Relaxed structures from a DFT study of Cu at the Σ9 (114)[1-10] symmetric tilt grain boundary in bcc W

They can include metastable forms and reference structures, such as a clean host or a free molecule. Learned potentials proposed many of the starting structures, and made any amorphous part.

A bicrystal and its third vector (CuW135), relaxed in r2SCAN:
136
Lattice="8.9633 0 0 0 9.507 0.0046 0 0.0126 25.991" pbc="T T T"
W 3.361 2.421 0.056
W 7.843 2.415 0.054
W 1.12 7.171 0.055
W 5.602 7.171 0.055
W 1.122 4.503 0.327
W 5.6 4.503 0.327
W 3.361 9.259 0.331
W 7.843 9.26 0.337
W 1.12 1.887 1.449
W 5.602 1.887 1.449
W 3.361 6.638 1.446
W 7.843 6.639 1.445
W 3.361 4.044 2.119
W 7.843 4.043 2.115
W 1.121 8.796 2.116
W 5.601 8.796 2.116
W 3.361 1.347 2.862
W 7.843 1.348 2.861
W 1.122 6.102 2.864
W 5.6 6.102 2.864
W 1.119 3.481 3.602
W 5.603 3.481 3.602
W 3.361 8.236 3.603
W 7.843 8.234 3.601
W 1.122 0.819 4.366
W 5.601 0.819 4.366
W 3.361 5.573 4.367
W 7.843 5.574 4.362
W 3.361 2.945 5.096
W 7.843 2.942 5.093
W 1.122 7.697 5.092
W 5.6 7.697 5.092
W 3.361 0.306 5.843
W 7.843 0.305 5.839
W 1.12 5.057 5.845
W 5.602 5.057 5.845
W 1.123 2.419 6.598
W 5.599 2.419 6.598
W 3.361 7.176 6.596
W 7.843 7.175 6.591
W 7.843 4.529 7.331
W 1.122 9.288 7.348
W 5.6 9.288 7.348
W 3.361 4.528 7.354
W 3.361 1.901 8.094
W 7.843 1.898 8.08
W 1.121 6.648 8.078
W 5.601 6.648 8.078
W 1.122 4.014 8.825
W 5.6 4.014 8.825
W 3.361 8.776 8.819
W 7.843 8.774 8.803
W 1.127 1.353 9.599
W 5.595 1.353 9.599
W 3.361 6.103 9.585
W 7.843 6.111 9.572
W 7.843 3.502 10.316
W 1.119 8.244 10.334
W 5.603 8.244 10.334
W 3.361 3.477 10.387
W 7.843 0.782 11.007
W 1.124 5.534 11.031
W 5.598 5.534 11.031
W 3.361 0.814 11.08
W 1.121 2.957 11.738
W 5.601 2.957 11.738
W 3.361 7.742 11.72
W 7.843 7.722 11.701
Cu 3.361 2.405 13.049
W 7.843 2.378 13.053
W 3.361 5.068 13.137
W 1.129 7.113 13.056
W 5.593 7.113 13.056
W 1.21 0.344 13.303
W 5.512 0.344 13.303
W 7.843 5.052 13.336
W 1.135 2.868 14.395
W 5.588 2.868 14.395
W 3.361 7.657 14.436
W 7.843 7.66 14.414
W 3.361 0.759 15.013
W 7.843 0.747 15.085
W 1.124 5.486 15.072
W 5.598 5.486 15.072
W 3.361 3.431 15.749
W 7.843 3.438 15.83
W 1.123 8.198 15.814
W 5.599 8.198 15.814
W 1.126 1.302 16.554
W 5.596 1.302 16.554
W 3.361 6.05 16.561
W 7.843 6.056 16.554
W 1.121 3.96 17.31
W 5.601 3.96 17.31
W 3.361 8.713 17.33
W 7.843 8.717 17.328
W 3.361 1.842 18.031
W 7.843 1.839 18.045
W 1.12 6.587 18.05
W 5.602 6.587 18.05
W 3.361 4.473 18.781
W 7.843 4.476 18.801
W 1.121 9.234 18.79
W 5.601 9.234 18.79
W 1.121 2.365 19.547
W 5.601 2.365 19.547
W 3.361 7.116 19.548
W 7.843 7.118 19.548
W 3.361 0.253 20.295
W 7.843 0.253 20.296
W 1.119 5.005 20.292
W 5.603 5.005 20.292
W 3.361 2.886 21.028
W 7.843 2.883 21.031
W 1.12 7.639 21.032
W 5.602 7.639 21.032
W 1.121 0.763 21.77
W 5.601 0.763 21.77
W 3.361 5.518 21.767
W 7.843 5.517 21.771
W 1.119 3.428 22.538
W 5.603 3.428 22.538
W 3.361 8.181 22.535
W 7.843 8.18 22.535
W 3.361 1.293 23.298
W 7.843 1.291 23.3
W 1.121 6.047 23.296
W 5.601 6.047 23.296
W 3.361 4.003 23.977
W 7.843 4 23.977
W 1.121 8.755 23.977
W 5.601 8.755 23.977
W 1.121 1.827 24.687
W 5.601 1.827 24.687
W 3.361 6.581 24.687
W 7.843 6.58 24.686

A bicrystal and its third vector (CuW67), relaxed in r2SCAN:
68
Lattice="6.7224 -4.7535 -0.0057 2.2408 4.7535 0.0027 -0.0088 0.019 25.8952" pbc="T T T"
W 5.6 -2.34 0.05
W 3.362 2.416 0.054
W 3.362 -0.251 0.335
W 7.84 -0.255 0.332
W 1.12 1.886 1.447
W 5.602 1.883 1.447
W 1.121 -0.713 2.115
W 5.602 -0.715 2.113
W 5.602 -3.409 2.859
W 3.362 1.346 2.864
W 3.362 -1.275 3.602
W 7.843 -1.277 3.598
W 1.122 0.816 4.365
W 5.602 0.818 4.365
W 5.602 -1.815 5.089
W 3.362 2.941 5.097
W 3.363 0.303 5.845
W 7.842 0.301 5.844
W 3.359 -2.333 6.594
W 7.847 -2.339 6.59
W 5.603 -0.224 7.33
W 1.124 -0.226 7.352
W 5.602 -2.863 8.077
W 3.364 1.892 8.095
W 3.36 -0.737 8.819
W 7.847 -0.749 8.806
W 1.129 1.342 9.597
W 5.598 1.349 9.585
W 5.604 -1.253 10.294
W 3.365 3.476 10.365
W 7.85 0.776 11.011
W 3.366 0.808 11.121
W 3.364 -1.77 11.7
W 7.843 -1.795 11.711
W 5.596 -2.366 13.009
Cu 3.354 2.49 13.012
W 1.209 0.397 13.066
W 5.498 0.377 13.224
W 3.341 -1.857 14.326
W 7.836 -1.86 14.327
W 3.346 0.769 14.903
W 7.833 0.745 14.997
W 5.58 -1.291 15.735
W 3.349 3.446 15.669
W 1.11 1.309 16.457
W 5.58 1.308 16.465
W 3.342 -0.784 17.221
W 7.828 -0.786 17.226
W 3.345 1.847 17.942
W 5.586 -2.909 17.951
W 1.105 -0.269 18.683
W 5.584 -0.264 18.698
W 7.827 -2.379 19.447
W 5.582 2.377 19.452
W 3.346 0.265 20.196
W 7.823 0.263 20.199
W 5.583 -1.859 20.93
W 3.344 2.897 20.933
W 1.104 0.773 21.673
W 5.583 0.774 21.674
W 3.344 -1.316 22.436
W 7.824 -1.316 22.436
W 5.585 -3.452 23.201
W 3.343 1.303 23.201
W 1.102 -0.742 23.877
W 5.584 -0.743 23.876
W 1.102 1.837 24.592
W 5.584 1.838 24.591
